## amorphous InGaZnO4 (cooled at 3 K/ps), In atom (bonded to 5 O; 2.57 Å from the defect) at an O vacancy holding two H (charge +2; as one H on metal and a hydroxyl; the missing O was bonded to 3 In and 1 Zn; nearest metals In at 2.1 Å, In at 2.1 Å, In at 2.6 Å, Zn at 2.7 Å and Ga at 3.2 Å)
HSE06 on r²SCAN geometries results
remark: such values missed their lab check, which had only other elements; a learned potential made the glass
C_Q(¹¹⁵In): 205 MHz